Crystal; Space group; System; Theory; Remark; EA [eV]; lab value
AgZnPO₄; I-4; (100) face, 7.7 Å thick film; r2SCAN+rVV10; -; 4.6; -
RbSb₂Se₄; P-1; (001) face, 9.3 Å thick film; HISS+SOC; -; 3.2; -
InSn₂Te₃; P-3m1; (11-20) face, 8.8 Å thick film; DFT (LDA); -; 4.6; -
LaOAt; P4/nmm; sheet, 1 layer; HSE06+D3; -; 2.2; -
CrSCl; Pmmn; atomically thin sheet, 1 ML; rVV10; -; 5.8; -
Fr₂NaAsBr₆; Fm-3m; (110) face, 15.6 Å thick film; DFT (r2SCAN); -; 3.5; -
Ba₂SnBi₂; Cmc2₁; (100) face, 4.7 Å thick film; hybrid DFT (HSE06); -; 2.6; -
LiCl₂; P-1; (100) face, 7.0 Å thick film; HISS; -; 3.6; -
InAs; P4₂/mnm; (001) face, 10.8 Å thick film; WC; -; 4.6; InAs (F-43m): electron affinity = 4.9 eV (300 K)
CsCdAs; P4/nmm; (100) face, 11.5 Å thick film; r2SCAN+rVV10; -; 2.4; -
K₅AuCl₄; C2/m; (010) face, 8.9 Å thick film; r2SCAN+rVV10; -; 1.2; -
Cu2CrSe4; -; sheet; DFT (r2SCAN); -; 4.9; -
RbAgH₂Br₄; I222; (010) face, 12.1 Å thick film; DFT (PBEsol); -; 2.9; -
HfSn₃S₅Se₃; Pm; atomically thin sheet, 1 ML; SCAN+rVV10; -; 5.7; -
Cs3Rb2I5; -; (100) film, about 8 Å thick ({211} on the underlying cubic axes); sX-LDA; -; 2.1; -
MgSnCoF₆; P312; (11-20) face, 8.0 Å thick film; hybrid DFT (HSE06); -; 2.3; -
ordered In₀.₂Ga₀.₈As; I-4m2; (100) face, 8.1 Å thick film; DFT (PBEsol); -; 4.0; -
NaAg₄Cl₅; I4/mmm; (100) face, 7.7 Å thick film; vdW-DF-cx; -; 3.9; -
LuH₂Br; R-3m; atomically thin sheet, thickness of 2 layers; rev-vdW-DF2; -; 3.3; -
Na5Cl4Br; C2/m; (110) surface, 15.1 Å film; r2SCAN+D4; -; 1.5; -
AsP5; -; sheet; hybrid DFT (HSE06); doubtful; 3.9; -
stannite Cu2HgGeTe4; I-42m; (100) surface, 12.3 Å film; DFT (r2SCAN); -; 4.7; -
KCuH₂; C2/m; (110) face, 12.5 Å thick film; DFT (r2SCAN); -; 1.4; -
Ca₃HfZr₂N₆; C2/m; (100) face, 21.1 Å thick film; HSEsol; -; 2.5; -